Calculated properties

| compound | system | functional | remark | lowest segregation energy, referenced to a substitutional site in bulk Al2O3 (negative values favour segregation) [eV] |
|---|---|---|---|---|
| Y substituting for Al at the (10-14) twin boundary in corundum Al2O3 | charge state q = 0, one solute per 0.67 nm² of boundary | HSE | not checked against measurements | -2.12 |